When β-phase Si3N4(0001) with 6.0 OH and 6.0 NH per square nanometre and CO2 adsorbed on it (adsorbed as the whole molecule, 0.67 per square nanometre) is calculated with HSE06-D3//r²SCAN+rVV10 (remark: not checked against measurements; the surface is metastable, as it has a lower form), the ΔE_ads (negative means binding) is -0.27 eV.
When Ti(OiPr)4 adsorbed on bare bixbyite In2O3(111) (adsorbed as the whole molecule, 0.56 per square nanometre) is calculated with rev-vdW-DF2//r²SCAN+rVV10 (remark: not checked against measurements), the ΔE_ads (negative means binding) is -2.41 eV.